Crystal  Symmetry  Method  Result
Ni4Rh2Zn  C2/m  r2SCAN meta-GGA  N(EF) 0.80 per eV per atom
YbMnSb2  P4/nmm  r2SCAN meta-GGA  volume-normalized absorption cross section of a small nanosphere in water (400–700 nm) 16 μm²/μm³; volume-normalized absorption cross section of a small nanosphere in water (700–1350 nm) 6.8 μm²/μm³
C20H10F4I2N4  P-1  r2SCAN+rVV10  formation energy from the elements -0.10 eV atom⁻¹
VIr  Cmmm  r2SCAN meta-GGA  nearest-neighbour spacing d(V–V) 2.51 angstrom; V–Ir nearest-neighbor distance 2.56 angstrom
BaSc2Pt2  I4/mmm  r2SCAN meta-GGA  5d-projected local density of states at the Fermi level per eV per barium atom 0.83; 3d-projected local density of states at the Fermi level per eV per scandium atom 0.94; 5d-projected local density of states at the Fermi level per eV per platinum atom 0.13
Ag4ZnGa2  Immm  r2SCAN meta-GGA  maximum ρλ over the transport axes 12.3 ×10⁻¹⁶ Ω m²
Y2Ag3Au  P4mm  r2SCAN meta-GGA  V/N 21.1 Å³/atom
Hf3NiRu2GaAl2  Amm2  r2SCAN meta-GGA  average imaginary part of the interband relative permittivity (800–2500 nm) 35